Computed values

Task: estimate the r2SCAN result for an In atom (bonded to 6 O; 2.88 Å from the defect) at interstitial H (charge -1; as a hydroxyl; nearest metals Zn at 2.6 Å, Zn at 2.7 Å, Zn at 2.8 Å, In at 2.9 Å and In at 3.3 Å) in InGaZnO4 quenched into the amorphous state at 270 K ps⁻¹ (remark: not checked against measurements; a learned potential made the glass; metals trap two of the electrons, and in HSE06 such forms are almost never as stable as charge +1; includes a lasting rearrangement of the glass; without the cell's charged background, about 0.2 eV higher per unit of positive charge; with the core hole its sign may differ).
Answer: initial-state In 1s binding-energy shift (relative to its element's mean in the defect-free film) -0.26 eV and initial-state In 1s binding-energy shift (relative to the same atom without the defect) 0.10 eV